LDA run on tetragonal GaCuMg₄ in No. 97 finished: electronic DOS in a window of about ±0.2 eV centered on the Fermi energy = 0.388 states/eV per atom
rMS-RPBEl run on cubic InCa₃O in No. 221 finished: electronic DOS in a window of about ±0.2 eV centered on the Fermi energy = 0.652 states/eV per atom